First-principles data

uncovered (111) face of copper, C atom (bonded to H, O and C) of intact adsorbed benzaldehyde, coverage 1.14 per nm² by r2SCAN ΔSCF on r2SCAN+rVV10 geometries (remark: not checked against measurements) -> core-level C 1s binding-energy shift (relative to C bonded to H, O and C in gaseous benzaldehyde, after adding the adsorbate-free surface's work function) -2.99 eV, initial-state part of the C 1s shift (relative to C bonded to H, O and C in gaseous benzaldehyde, after adding the adsorbate-free surface's work function) 0.98 eV, final-state (screening) part of the C 1s shift (relative to C bonded to H, O and C in gaseous benzaldehyde, after adding the adsorbate-free surface's work function) -3.97 eV
tetragonal (P42/nmc) phase of Hf0.5Zr0.5O2 doped with Ba on 3.12% of cation sites, with 1.56% of the O sites vacant for charge compensation, clamped to the polar phase's (001) plane at +3% biaxial strain, in its own lowest orientation, one quasi-random Zr16Hf15BaO63 cell by PBEsol (remark: not checked against measurements; the tetragonal cell is distorted, and is tetragonal only on average) -> shortest edge length of the pseudo-cubic unit cell 5.058 Å, intermediate pseudo-cubic cell parameter 5.188 Å, long-axis lattice parameter of the pseudocubic cell 5.420 Å
GaPd2 (#62), r2SCAN structure, axes b < a < c by HSE06 + Boltzmann transport with a constant mean free path (remark: not checked against measurements) -> transverse orbital magnetoresistance Δρ/ρ at Bλ = 100 T nm (averaged over three axes) 1.8 %, transverse orbital magnetoresistance Δρ/ρ at Bλ = 1000 T nm (averaged over three axes) 47 %, longitudinal orbital magnetoresistance Δρ/ρ at Bℓ = 100 T nm, averaged over three axes 0.96 %, longitudinal orbital magnetoresistance Δρ/ρ at Bℓ = 1000 T nm, averaged over three axes 19 %
the gas-phase dissociative electron attachment e⁻ + VO2F → VOF + O⁻ by CCSD(T)//ωB97X-D3(BJ) (remark: not checked against measurements; some of this molecule's thresholds have a large triples correction) -> E_th (thermochemical, 0 K) 4.53 eV